First-principles data

ordered Cs0.8K0.2Au in P4/mmm, (110) facet, film thickness 8.8 Å
functional: DFT (PBEsol)
surface formation energy: 0.19 J/m2

NbW3 in Immm
functional: MACE-MPA-0 (machine-learned potential)
V/N: 16.5 Å³/atom

Bi3Te2S in P-3m1, B substituting for S, 1 in 6
functional: r2SCAN+rVV10
remark: doubtful
substitution energy: 4.46 eV

In3AlAs3Sb in Pm, neutral indium-on-antimony antisite defect (InSb), 32-atom simulation cell
functional: hybrid DFT (HSE06)
remark: doubtful
calculated maximum bandgap in the neighbourhood of the Fermi energy: 0.396 eV
calculated ε(lowest unoccupied) − ε(highest occupied): 0.396 eV

YZr3 in P63/mmc, (10-10) surface, 11.4 Å film
functional: DFT (r2SCAN)
surface formation energy: 1.40 J/m2

Sr4In3AuN4 in I4mm
functional: DFT (PBEsol)
ΔHf: -0.49 eV atom⁻¹

ordered Hf0.125Ti0.875N in C2/m, substitutional oxygen on the nitrogen site (ON) (site 2 of 4), O doping level: 6.25%
functional: DFT (r2SCAN)
density of states within about 0.4 eV of the Fermi energy: 0.406 states/eV per atom

PtNi8 in I4/mmm, (101) surface, 12.8 Å film
functional: hybrid DFT (HSE06)
remark: doubtful: the cells may be in different spin or electronic states, so their differences needn't come from the stated change
density of states within about 0.2 eV of the Fermi energy: 0.193 states/eV per atom
DOS spin polarization near EF: -1.38 %
largest on-site spin moment: 1.224 μ_B